[r²SCAN+rVV10] AlN (wurtzite), Ga content 8.33% and La content 8.33% of cation sites, stress-free, Al40Ga4La4N48 SQS supercell, one configuration: mean Born effective charge of N (perpendicular to c) = -2.69 e, mean Born effective charge of N (along c) = -2.81 e
[PBEsol on r²SCAN+rVV10 geometries] polar o-phase (Pca21) HfO2 (111) film with 5 layers of metal ions and vacuum on both sides, unpassivated film, in-plane lattice biaxially strained by +3%, c is the polar axis (remark: not checked against measurements): energy of the equally strained crystal that it was cut from relative to the bulk monoclinic (P21/c) phase without strain = 123.0 meV per cation, vacuum level at the polarization's positive face minus that at its negative face = -0.73 eV